Computed values

TiVSi₄(010) surface in #38, film thickness 3.5 Å by PBE => work function Φ 4.6 eV
Hf2RuNi in P4/mmm, (110) surface, 6.7 Å film by WC => work function Φ 3.8 eV